Calculated properties

Crystal  Case  Functional  Remark  Result
O-precovered Ru(0001) (0.25 ML, hcp sites, 2×2)  C atom (in C9H15Pt; bonded to 3 H and Pt; one of 3 alike) of the adsorbed product of the step Pt(MeCp)Me3 → C9H15Pt* + H* (Pt(MeCp)Me3 dissociates at a C-H bond of the ring's methyl), surface coverage 0.99 nm⁻²  r²SCAN on r²SCAN+rVV10 geometries  the product may have lower forms  Bader effective charge of carbon in the ground state -0.06 e; full span of initial-state C 1s XPS shifts within the set of like atoms (highest − lowest) 0.29 eV
clean W(110)  C atom (in CO; bonded to O, and to 4 W of the surface) of reacted CO2 (split into CO (on W) and O (on W)), surface coverage 0.88 nm⁻²  r²SCAN on r²SCAN+rVV10 geometries  other products may be lower  Bader effective charge of carbon in the ground state 0.04 e; QTAIM charge of C in the presence of the core hole, including the hole's charge -0.56 e; ΔN$_{Bader}$ of the adsorbate (core-hole state minus ground state, overestimates charge transfer) 1.08